- PH3 on fluorinated bixbyite In2O3(111) (10.1 F/nm²), 0.56 intact molecules per nm²: r²SCAN+rVV10 (remark: electrons probably enter the slab's conduction band, so it's sensitive to the cell and method; a lower structure may have been missed; one of several forms of this termination) nonlocal dispersion term of the adsorption energy -0.21 eV, zero-point energy change on adsorption 0.20 eV, highest harmonic wavenumber of the adsorbate 2559 cm-1
- O3 adsorbed on the clean Nb(110) surface, coverage 0.81 per nm², reacted: split into 3 × O (on Nb), 2 O-O bonds opened: r²SCAN+rVV10 nonlocal dispersion term of the adsorption energy -0.22 eV
- CoCp2 adsorbed on fluorinated anatase TiO2(101), with 5.2 terminal F and 5.2 bridging F per nm², 0.86 intact molecules per nm²: r²SCAN+rVV10 (remark: a self-trapped state could be lower; the gap nearly closes, so it's sensitive to the cell and method) nonlocal dispersion term of the adsorption energy -0.44 eV